Simulation summary

K2CoFeTe3 in Cm was studied in r²SCAN, where its volume per atom equals 30.8 Å^3/atom.

Within r2SCAN+D4, (C2H3N)(CNI) in R3m is found to have a net magnetic moment μ of 0.00 μ_B/atom.

Ra2SrMoO6 in I4/m was studied in r²SCAN, where its calculated density equals 7.45 g/cm³ and its cohesive energy Ec equals 5.56 eV atom⁻¹.

Cu3Hg(OH)6Cl2 in R-3m was studied in r²SCAN, where its calculated density equals 4.54 g/cm³, its signed distance to the hull of all other phases (positive above) equals 35 meV per atom and its cohesive energy Ec equals 3.42 eV atom⁻¹.